Calculations on Li₅Cl₄F (R3̄m) with vdW-DF2 yield an energy of formation of -2.29 eV per atom.

With MACE-MPA-0 (machine-learned potential), we obtain for Sr2AgAl (Amm2) an energy of formation of -0.22 eV per atom.